{"formula": "GeSb2S4", "sg": "R3m, No. 160", "xc": "LDA", "remark": "doubtful: it includes the strain energy of another functional's geometry", "formation enthalpy [eV per atom]": -0.35}
{"formula": "H2MnFeO4", "sg": "Pmc2_1, No. 26", "xc": "r2SCAN", "formation enthalpy [eV per atom]": -1.58}
{"formula": "NaTlCl3", "sg": "Fm-3m, No. 225", "xc": "PBE", "remark": "doubtful: it includes the strain energy of another functional's geometry", "formation enthalpy [eV per atom]": -1.06}
{"formula": "PtPdGeSi", "sg": "Pmn2_1, No. 31", "xc": "MACE-MPA-0 (machine-learned potential)", "formation enthalpy [eV per atom]": -0.56}
{"formula": "PtIr2NiSi4", "sg": "Pm, No. 6", "xc": "PBEsol", "remark": "doubtful: it includes the strain energy of another functional's geometry", "formation enthalpy [eV per atom]": -0.71}
{"formula": "ordered Sn0.5Ge1.5SiN4", "sg": "Pm, No. 6", "xc": "LDA", "remark": "doubtful: it includes the strain energy of another functional's geometry", "formation enthalpy [eV per atom]": -0.58}
{"formula": "ordered InSe0.25S0.75", "sg": "Pm, No. 6", "xc": "PBEsol", "formation enthalpy [eV per atom]": -0.51}
{"formula": "Mn6Ni2CN", "sg": "P4/mmm, No. 123", "xc": "PET-OMat-S (machine-learned potential)", "formation enthalpy [eV per atom]": -0.11}
{"formula": "ordered AlSb0.75P0.25", "sg": "P-43m, No. 215", "xc": "revTPSS", "remark": "doubtful: it includes the strain energy of another functional's geometry", "formation enthalpy [eV per atom]": -0.16}
{"formula": "CSi3", "sg": "Fmm2", "xc": "PET-MAD-S 1.6 (machine-learned potential)", "formation enthalpy [eV per atom]": 0.24}
{"formula": "Li4Zn4AsP3", "sg": "P-43m", "xc": "SevenNet-0 (machine-learned potential)", "formation enthalpy [eV per atom]": -0.55}
{"formula": "Zr2SiN4", "sg": "Imma, No. 74", "xc": "MACE-MPA-0 (machine-learned potential)", "formation enthalpy [eV per atom]": -1.12}
{"formula": "MnSi", "sg": "P6_3/mmc, No. 194", "xc": "SCAN", "remark": "doubtful: it includes the strain energy of another functional's geometry", "formation enthalpy [eV per atom]": 0.21, "experimental value": "MnSi (P213): formation enthalpy -58.8 kJ/mol (298 K)"}
{"formula": "CrGaS2Br2", "sg": "Pmm2", "xc": "rev-vdW-DF2", "formation enthalpy [eV per atom]": -0.85}
{"formula": "SnBiSbTe4", "sg": "I-4m2, No. 119", "xc": "PBEsol", "formation enthalpy [eV per atom]": -0.09}
{"formula": "WAsI", "sg": "P-6m2, No. 187", "xc": "revPBE", "remark": "doubtful: it includes the strain energy of another functional's geometry", "formation enthalpy [eV per atom]": 0.59}